Computed values

- amorphous gallium zinc oxide (2:1 Ga:Zn) with one O replaced by Cl, O site originally coordinated by three Ga atoms at 1.84, 1.86 and 1.87 Å: DD-PBE0 (remark: a learned potential made the glass; not checked against measurements; one site in one model) Fermi level, counted upwards from the conduction band minimum, at which the ion takes two electrons and parts into a neutral O vacancy and a distant ion (charge +1) -1.11 eV
- Si (space group Fd-3m, No. 227), Ir replacing Si at a full screw dislocation, Burgers vector 1/2⟨110⟩, line along ⟨110⟩, core structure: glide set, reconstructed with a double period, one defect per 15.4 Å of line: r2SCAN meta-GGA (remark: this method missed its lab check) dislocation binding energy with the Fermi level at the middle of the band gap, positive if attractive, defect charge +1 in the bulk and -1 at the dislocation core 0.82 eV, dislocation binding energy of the defect with charge 0, positive if attractive 0.67 eV, dislocation binding energy of the defect with charge -1, positive if attractive 1.25 eV
- germanium-doped InAlP2 (P-4m2) containing 3.4×10²⁰ cm⁻³ of substitutional Ge_In (3.12% of that sublattice), periodically doped ordered alloy, neutral impurities, r2SCAN cell parameters from before doping, excluding SOC: r2SCAN meta-GGA (remark: not checked against measurements) Ge contribution to the conduction band minimum 3.4 %, energy of the minority-spin conduction band edge relative to the majority-spin edge 0.012 eV
- 4H-SiC(0001)/Al2O3 interface structure, O atom (bonded to 1 C at 1.49 Å and 2 Al at 1.75 to 2.17 Å; 2.1 Å from the defect's centre; 0.6 Å into the amorphous Al2O3 from the interface at the C face (000-1) of 4H-SiC) at an O vacancy (charge +2; 1.8 Å into the amorphous Al2O3 from the interface at the C face (000-1) of 4H-SiC) in a stack: HSE06 ΔSCF (remark: atoms' shifts narrowly missed their lab check; one small model of the interface; includes a wider rearrangement of the stack; atoms move off their sites) O 1s binding energy shift relative to the average inside the defect-free amorphous Al2O3 0.93 eV